DFT results

DFT (PBEsol) predicts that KCs3BrICl2 (P4/mmm) (+1.5% shear strain between [001] and [100]) (remark: doubtful) has a hole eff. mass (directional harmonic avg.) of 1.024 m_e. PBE+D4 predicts that Li6MgCl8 (Fm-3m, #225) has a hole eff. mass (directional harmonic avg.) of 1.110 m_e. SCAN predicts that Ca2ZrHfO6 (R3m) has a hole eff. mass (directional harmonic avg.) of 1.504 m_e. rVV10 predicts that Mo2S3Se (P3m1) has a hole eff. mass (directional harmonic avg.) of 0.841 m_e. DFT-LDA gives In6WO12 (R-3, #148) (+4.5% (0001) biaxial strain, out-of-plane dimension fixed) a hole eff. mass (directional harmonic avg.) of 3.685 m_e. BLYP gives InGaZnO4 (R3m, #160) (-2.4% uniaxial strain parallel to [0001]) a hole eff. mass (directional harmonic avg.) of 1.924 m_e, a ΔE vs. the undeformed cell of 3.537 meV atom⁻¹ and an applied uniaxial stress (σ > 0 for tension) of -3.649 GPa. GLLB-SC gives PbCdTe2 (I4/mcm, #140) a hole eff. mass (directional harmonic avg.) of 1.078 m_e. DFT (PBEsol) predicts that CaMg2AsBi (P3m1, #156) has a hole eff. mass (directional harmonic avg.) of 0.172 m_e. DFT (PBEsol) gives YSc5GaN7 (Cm, #8) (remark: doubtful: the gap is so narrow that the bands may be inverted) a hole eff. mass (directional harmonic avg.) of 0.555 m_e. DFT (PBE) predicts that B3N2P (Cm, #8) (+2.4% uniaxial strain parallel to [010]) has a hole eff. mass (directional harmonic avg.) of 0.560 m_e. DFT (PBE) predicts that MoCrO6 (Pm, #6) (remark: doubtful) has a hole eff. mass (directional harmonic avg.) of 2.192 m_e. r2SCAN meta-GGA gives Zr3Si5C8 (P-4, #81) a hole eff. mass (directional harmonic avg.) of 0.817 m_e.